Simulation summary

| Formula | Space group | Case | Method | Share of Se p at the top of a free layer's filled states [%] | Share of As s at the bottom of a free layer's empty states [%] | Share of As p at the bottom of a free layer's empty states [%] | Share of In s at the bottom of a free layer's empty states [%] | Share of In p at the bottom of a free layer's empty states [%] | Share of Se s at the bottom of a free layer's empty states [%] |
|---|---|---|---|---|---|---|---|---|---|
| InAsSe3 | Pmn2_1, orthorhombic | orbitals: As In Se | r2SCAN+rVV10 | 98 | 5 | 45 | 2 | 1 | 6 |